- Zr2VC (P63/mmc): DFT-HSE06 magnetic moment per atom 0.4 μB per atom
- FeIr2Pt(100) surface (I-4m2), 3.8 Å film: DFT-HSE06 (remark: doubtful: it includes the strain energy of another functional's geometry) surface energy 2.4 J/m²
- V2Ir3Zn (P4/mmm), Au_Zn, 1 in 4: MS0 N(E) within ~0.4 eV of EF 0.830 states/eV per atom
- Sc2MoMn (P4mm): PET-OMat-S (machine-learned potential) (remark: without LO-TO splitting) highest optical phonon frequency at Γ 263 cm⁻¹
- FeCo4Al5(110) surface (P4/mmm), 4.0 Å film: DFT-r2SCAN (remark: doubtful) work function φ 4.4 eV
- HfNi6Sb (P4/mmm), V_Sb^{×}, 32-atom cell, from the pure elements: DFT-r2SCAN defect formation energy 2.4 eV
- CaPdGa2Ge (I4mm): r2SCAN+SOC (remark: doubtful: it includes the strain energy of another functional's geometry) E_f -0.6 eV atom⁻¹
- HgCdSTe (R3m): DFT-r2SCAN cell length a 4.422 Å, cell length c 21.65 Å
- Sr3CaHf4O12 (Pm), Sc_Hf (site 2 of 2), 1 in 8: r2SCAN+rVV10 (remark: doubtful: it includes the strain energy of another functional's geometry) substitution energy 3.2 eV
- Hf2NbGe (P4/mmm), Ge_Hf^{×}, 32-atom cell: DFT-PBEsol N(E) within ~0.4 eV of EF 0.803 states/eV per atom
- PdCoNiRhO6 (R3): PET-OMat-S (machine-learned potential) arithmetic mean of the Voigt and Reuss shear moduli 88.15 GPa, modulus of elasticity (Hill average) 227.4 GPa, C11 303.1 GPa, C12 127.1 GPa, C13 130.7 GPa, C33 245.0 GPa
- Fe6Ge2P (P-62m): DFT-HSE06 magnetic moment per atom 1.6 μB per atom
- USiS (P4/nmm), Nb_U, 1 in 8: HISS total spin magnetic moment of the cell 14.78 μ_B, maximum local spin moment 1.909 μ_B
- LaPt2ZnSi (P4/nmm), Al_Zn, 25% Al: optB88-vdW N(E) within ~0.4 eV of EF 0.670 states/eV per atom
- Mg2Pd3Sn(11-20) surface (P-3m1), 11.3 Å film: DFT-HSE06 N(E) within ~0.2 eV of EF 0.314 states/eV per atom
- RuRhPtAl3 (Amm2), neutral Rh-on-Pt antisite, 24-atom cell: LAK N(E) within ~0.4 eV of EF 0.194 states/eV per atom